Computed values

1. InGaZnO<sub>4</sub> (amorphous, low density, 5.24 g/cm³), O atom (bonded to 1 Ga and 2 Zn; to 1 In, 1 Ga and 1 Zn without the defect; 3.25 Å from the defect) at interstitial H (charge +1; as a hydroxyl; nearest metals Zn at 2.6 Å, Zn at 2.6 Å, In at 2.8 Å, In at 2.9 Å and Ga at 3.2 Å): HSE06 on r2SCAN geometries (remark: such values missed their lab check; a learned potential made the glass) NQCC C_Q for ¹⁷O 5.31 MHz
2. amorphous multicomponent oxide with In, Ga and Zn cations in a mole ratio of 5:1:3, O atom (bonded to 3 In and 1 Ga; to 2 In and 1 Ga without the defect; 1.91 Å from the defect) at interstitial H (charge -1; as a hydroxyl; nearest metals In at 2.4 Å, In at 2.6 Å, In at 2.6 Å, Ga at 2.7 Å and In at 3.0 Å): LAK on r2SCAN geometries (remark: such values missed their lab check; a learned potential made the glass; the structure isn't a minimum in HSE06; it may ionize in a larger cell; metals trap two of the electrons, and in HSE06 such forms are almost never as stable as charge +1) NQCC C_Q for ¹⁷O 4.21 MHz
3. amorphous Ga-Zn oxide (Ga:Zn = 5:1), O atom (bonded to 2 Ga and 1 Zn; to 2 Ga and 2 Zn without the defect; 2.38 Å from the defect) at interstitial H (charge +1; as a hydroxyl; nearest metals Ga at 2.5 Å, Ga at 2.5 Å, Zn at 2.5 Å, Zn at 2.5 Å and Ga at 2.6 Å): LAK on r2SCAN geometries (remark: such values missed their lab check; a learned potential made the glass; includes a lasting rearrangement of the glass; the sign means little, as η is near 1) NQCC C_Q for ¹⁷O 3.91 MHz
4. amorphous In-Ga-Zn oxide (In:Ga:Zn = 10:1:1), O atom (neighbours In at 2.10 Å (which has 4 O), In at 2.15 Å (6 O), In at 2.26 Å (6 O), In at 2.39 Å (4 O); 2.53 Å from the defect) at interstitial H (charge -1; as H on metal; nearest metals In at 1.8 Å, In at 2.7 Å, In at 2.7 Å, In at 3.1 Å and In at 3.1 Å): LAK on r2SCAN geometries (remark: such values missed their lab check; a learned potential made the glass; usually not the lowest form at this charge) NQCC C_Q for ¹⁷O 2.10 MHz, η<sub>Q</sub> 0.32
5. amorphous In-Ga-Zn oxide (In:Ga:Zn = 2:1:2), O atom (bonded to 2 In and 1 Ga; to 3 In and 1 Ga without the defect; 2.14 Å from the defect) at an O vacancy (charge +2; the missing O was bonded to 1 Ga and 3 Zn; nearest metals Ga at 2.1 Å, Zn at 2.2 Å, Zn at 2.3 Å, Zn at 2.7 Å and Zn at 3.2 Å): LAK on r2SCAN geometries (remark: such values missed their lab check; a learned potential made the glass; includes a lasting rearrangement of the glass; the sign means little, as η is near 1) NQCC C_Q for ¹⁷O -4.28 MHz
6. amorphous indium gallium oxide with an atomic In:Ga ratio of 3:1, O atom (bonded to 3 In and 1 Ga; 3.70 Å from the defect) at an O vacancy holding two H (charge 0; as two H on metals; the missing O was bonded to 1 In and 2 Ga; nearest metals Ga at 1.8 Å, In at 2.2 Å, Ga at 2.5 Å, Ga at 2.9 Å and Ga at 3.5 Å): HSE06 on r2SCAN geometries (remark: such values missed their lab check; a learned potential made the glass) NQCC C_Q for ¹⁷O -2.64 MHz
7. amorphous In-Ga-Zn oxide (In:Ga:Zn = 1:1:4), O atom (bonded to 1 In, 1 Ga and 2 Zn; 3.42 Å from the defect) at interstitial H (charge +1; as a hydroxyl; nearest metals Zn at 2.3 Å, Ga at 2.4 Å, Ga at 2.7 Å, Zn at 2.8 Å and Zn at 3.2 Å): LAK on r2SCAN geometries (remark: such values missed their lab check; a learned potential made the glass; includes a lasting rearrangement of the glass) NQCC C_Q for ¹⁷O -1.96 MHz
8. amorphous multicomponent oxide with In, Ga and Zn cations in a mole ratio of 4:2:3, O atom (bonded to 1 In and 3 Zn at 1.96 to 2.20 Å), defect-free, quenched sample 5: r2SCAN with semicore states (remark: such values missed their lab check; a learned potential made the glass) NQCC C_Q for ¹⁷O 1.43 MHz
9. amorphous gallium zinc oxide with an atomic Ga:Zn ratio of 1:2, O atom (bonded to 3 Zn; 2.81 Å from the defect) at an O vacancy holding one H (charge -1; as H on metal; the missing O was bonded to 1 Ga and 3 Zn; nearest metals Zn at 1.5 Å, Zn at 1.6 Å, Zn at 1.8 Å, Zn at 2.0 Å and Zn at 3.3 Å): HSE06 on r2SCAN geometries (remark: such values missed their lab check; a learned potential made the glass; metals trap two of the electrons, and in HSE06 such forms are almost never as stable as charge +1) NQCC C_Q for ¹⁷O 4.51 MHz
10. amorphous multicomponent oxide with In, Ga and Zn cations in a mole ratio of 3:2:1, O atom (bonded to 1 In, 2 Ga and 1 Zn; 3.17 Å from the defect) at an O vacancy holding one H (charge +1; as H on metal; the missing O was bonded to 2 In and 2 Ga; nearest metals In at 2.0 Å, Ga at 2.3 Å, In at 2.3 Å, Ga at 2.4 Å and In at 2.9 Å): HSE06 on r2SCAN geometries (remark: such values missed their lab check; a learned potential made the glass) NQCC C_Q for ¹⁷O 3.55 MHz
11. amorphous multicomponent oxide with In, Ga and Zn cations in a mole ratio of 2:1:1, O atom (bonded to 1 In, 1 Ga and 1 Zn; 2.69 Å from the defect) at interstitial H (charge -1; as H on metal; nearest metals Zn at 1.7 Å, In at 2.0 Å, Ga at 2.7 Å, In at 3.2 Å and In at 3.3 Å): LAK on r2SCAN geometries (remark: such values missed their lab check; a learned potential made the glass; usually not the lowest form at this charge) NQCC C_Q for ¹⁷O 5.49 MHz
12. amorphous multicomponent oxide with In, Ga and Zn cations in a mole ratio of 2:3:1, O atom (bonded to 2 In and 1 Ga; 3.10 Å from the defect) at interstitial H (charge -1; as a hydroxyl; nearest metals Ga at 2.5 Å, Ga at 2.7 Å, In at 2.8 Å, In at 3.0 Å and Ga at 3.2 Å): HSE06 on r2SCAN geometries (remark: such values missed their lab check; a learned potential made the glass; it may ionize in a larger cell; metals trap two of the electrons, and in HSE06 such forms are almost never as stable as charge +1) NQCC C_Q for ¹⁷O 4.64 MHz
13. amorphous In-Zn oxide (In:Zn = 1:3), O atom (bonded to 1 In and 2 Zn; 3.81 Å from the defect) at interstitial H (charge -1; as a hydroxyl; nearest metals Zn at 2.3 Å, Zn at 2.5 Å, Zn at 2.6 Å, In at 2.7 Å and Zn at 3.0 Å): LAK on r2SCAN geometries (remark: such values missed their lab check; a learned potential made the glass; it may ionize in a larger cell; metals trap two of the electrons, and in HSE06 such forms are almost never as stable as charge +1) NQCC C_Q for ¹⁷O 3.38 MHz
14. amorphous multicomponent oxide with In, Ga and Zn cations in a mole ratio of 5:1:6, O atom (bonded to 4 Zn at 1.95 to 2.03 Å), defect-free, quenched sample 1: r²SCAN (remark: such values missed their lab check; a learned potential made the glass) NQCC C_Q for ¹⁷O -3.81 MHz, η<sub>Q</sub> 0.38
15. amorphous multicomponent oxide with In, Ga and Zn cations in a mole ratio of 2:1:3, O atom (bonded to 2 In and 2 Zn at 2.01 to 2.49 Å), defect-free, quenched sample 1: LAK on r2SCAN geometries (remark: such values missed their lab check; a learned potential made the glass) NQCC C_Q for ¹⁷O -2.63 MHz
16. amorphous indium zinc oxide with an atomic In:Zn ratio of 2:1, O atom (bonded to 3 In; 2.96 Å from the defect) at an O vacancy (charge 0; the missing O was bonded to 3 In; nearest metals In at 1.7 Å, In at 1.8 Å, In at 2.8 Å, In at 3.3 Å and In at 3.7 Å): HSE06 on r2SCAN geometries (remark: such values missed their lab check; a learned potential made the glass) NQCC C_Q for ¹⁷O -5.82 MHz
17. amorphous indium gallium oxide with an atomic In:Ga ratio of 1:2, O atom (bonded to 3 Ga; 2.31 Å from the defect) at an O vacancy holding one H (charge -1; as H on metal; the missing O was bonded to 4 Ga; nearest metals Ga at 1.7 Å, Ga at 2.0 Å, Ga at 2.2 Å, Ga at 2.2 Å and Ga at 3.3 Å): r²SCAN (remark: such values missed their lab check; a learned potential made the glass; it may ionize in a larger cell; metals trap two of the electrons, and in HSE06 such forms are almost never as stable as charge +1) NQCC C_Q for ¹⁷O 4.88 MHz, η<sub>Q</sub> 0.25
18. amorphous In-Ga-Zn oxide (In:Ga:Zn = 1:4:1), O atom (bonded to 1 In and 2 Ga; 3.04 Å from the defect) at an O vacancy (charge +2; the missing O was bonded to 1 In and 2 Ga; nearest metals Ga at 2.6 Å, In at 2.7 Å, Ga at 3.1 Å, Ga at 3.3 Å and Zn at 3.4 Å): HSE06 on r2SCAN geometries (remark: such values missed their lab check; a learned potential made the glass; includes a lasting rearrangement of the glass) NQCC C_Q for ¹⁷O 3.55 MHz
19. amorphous indium zinc oxide with an atomic In:Zn ratio of 1:1, O atom (neighbours Zn at 1.94 Å (which has 4 O), In at 2.05 Å (5 O), Zn at 2.16 Å (4 O), In at 2.23 Å (6 O); 2.89 Å from the defect) at an O vacancy holding one H (charge +1; as H on metal; the missing O was bonded to 1 In and 3 Zn; nearest metals Zn at 1.9 Å, Zn at 2.0 Å, Zn at 2.2 Å, In at 2.4 Å and Zn at 3.0 Å): LAK on r2SCAN geometries (remark: such values missed their lab check; a learned potential made the glass) NQCC C_Q for ¹⁷O -3.59 MHz, η<sub>Q</sub> 0.79
20. Ga<sub>2</sub>O<sub>3</sub> in the amorphous phase, O atom (bonded to 3 Ga; 3.69 Å from the defect) at interstitial H (charge +1; as a hydroxyl; nearest metals Ga at 2.4 Å, Ga at 2.4 Å, Ga at 2.7 Å, Ga at 2.7 Å and Ga at 2.7 Å): LAK on r2SCAN geometries (remark: such values missed their lab check; a learned potential made the glass) NQCC C_Q for ¹⁷O 5.46 MHz
21. amorphous indium zinc oxide with an atomic In:Zn ratio of 5:1, O atom (bonded to 2 In and 2 Zn at 2.00 to 2.17 Å), defect-free, quenched sample 2: r²SCAN (remark: such values missed their lab check; a learned potential made the glass) NQCC C_Q for ¹⁷O -1.84 MHz, η<sub>Q</sub> 0.40
22. amorphous indium gallium oxide with an atomic In:Ga ratio of 1:5, O atom (bonded to 3 Ga; 2.69 Å from the defect) at an O vacancy (charge 0; the missing O was bonded to 3 Ga; nearest metals Ga at 1.5 Å, Ga at 1.8 Å, Ga at 2.1 Å, Ga at 3.2 Å and Ga at 3.5 Å): HSE06 on r2SCAN geometries (remark: such values missed their lab check; a learned potential made the glass) NQCC C_Q for ¹⁷O 5.19 MHz
23. amorphous multicomponent oxide with In, Ga and Zn cations in a mole ratio of 3:1:2, O atom (bonded to 2 Ga and 1 Zn; to 1 In, 2 Ga and 1 Zn without the defect; 3.29 Å from the defect) at interstitial H (charge +1; as a hydroxyl; nearest metals Zn at 2.5 Å, In at 2.5 Å, Zn at 2.7 Å, In at 2.8 Å and Ga at 3.5 Å): LAK on r2SCAN geometries (remark: such values missed their lab check; a learned potential made the glass; includes a lasting rearrangement of the glass) NQCC C_Q for ¹⁷O 4.28 MHz